First-principles data

At the MACE-MPA-0 (machine-learned potential) level, Ti6FeGa2 (P-62m) shows a lowest zone-centre optic mode frequency (negative when imaginary) of 89.13 cm-1.
According to PET-OMat-S (machine-learned potential), U2NiAgSn2 (P-6m2) has a lowest zone-centre optic mode frequency (negative when imaginary) of 70.49 cm-1.